First-principles data

[DFT-PBEsol] Zn2AgPd9 [P4/mmm], neutral Ag(Zn), 48-atom simulation cell: DOS near E_F (about ±0.4 eV) = 0.867 states/eV per atom